Calculated properties

Q: What does r²SCAN give for MgAgAuIn (F-43m)?
A: The shear modulus μ is 21.3 GPa, the E is 59.2 GPa, the negative ratio of transverse to axial strain is 0.39, the density ρ is 9.92 g/cc, the bulk modulus is 91.2 GPa and the A^U is 13.

Q: What does r²SCAN+U give for trigonal AgZnFeF₆ (No. 163)?
A: The shear modulus μ is 16.3 GPa, the E is 44.4 GPa, the negative ratio of transverse to axial strain is 0.36, the density ρ is 4.60 g/cc, the bulk modulus is 45.5 GPa and the A^U is 1.5.

Task: estimate the r²SCAN+rVV10 result for rhombohedral Y₈CTe₃S₃ (No. 166).
Answer: shear modulus μ 46.2 GPa, E 114 GPa, negative ratio of transverse to axial strain 0.24, density ρ 5.24 g/cc, bulk modulus 72.4 GPa and A^U 0.64

Q: What does r²SCAN give for VMnP2 (Pmc21)?
A: The shear modulus μ is 87.4 GPa, the E is 188 GPa, the negative ratio of transverse to axial strain is 0.07, the density ρ is 5.03 g/cc, the bulk modulus is 71.8 GPa and the A^U is 0.74.